First-principles data

Te-Se-Ge glass (34 at.% Se and 30 at.% Ge, balance Te)
functional: r2SCAN+rVV10
remark: a learned potential made the glass
density: 4.840 g/cm³
Young's modulus: 18.746 GPa
mean coordination: 2.633
mean bond length: 2.525 Å
formation energy: -0.065 eV/atom